DFT results

BeMg3O4 (I-42m)
functional: r2SCAN+D3(BJ)
remark: without LO-TO splitting
ω_max(Γ): 658 cm-1

B3PAsSb (Cm)
functional: DFT (PBEsol)
remark: without LO-TO splitting
ω_max(Γ): 763 cm-1

ScAgO2 (P6_3/mmc), pressurized to 12 GPa
functional: PET-OMAD-S (machine-learned potential)
remark: without LO-TO splitting
ω_max(Γ): 738 cm-1

Sr2TiSnO6 (I4/m)
functional: HSE06 hybrid DFT
remark: without LO-TO splitting
ω_max(Γ): 822 cm-1